Computed values

Q: What does DFT-LDA give for TaAu5 (C2/m)?
A: The atomic volume is 16.8 Å³/atom.

Q: What does r2SCAN+D3(BJ) give for Lu2 Se7 Si2 (C2/m) (remark: doubtful: it includes the strain energy of another functional's geometry)?
A: The ΔH$_f$ is -1.01 eV/atom.

Task: estimate the AM05 result for Cs2AuAs (Cmcm) (+0.75% biaxial strain in the (001) plane).
Answer: atomic volume 37.0 Å³/atom

Task: estimate the HSE06 hybrid DFT result for Al1 Pd3 Zn2 (Cmmm).
Answer: calculated VBM–CBM gap 0.00 eV